SiHCl3 on the bare (0001) facet of hexagonal La2O3, coverage 0.83 per nm², reacted: split into SiHCl2 (on La and O) and Cl (on La), 1 Si-Cl bond opened
functional: rev-vdW-DF2//r2SCAN+rVV10
remark: not checked against measurements; other products may be lower
reactive adsorption energy E_ads vs. gas-phase adsorbate (more negative = stronger binding): -2.24 eV